DFT results

Calculations on BiInS [C2/m] (at 600 K) with r2SCAN+rVV10 yield a frequency below which heat is carried (50%) of 27 cm-1 and a frequency below which heat is carried (90%) of 84 cm-1.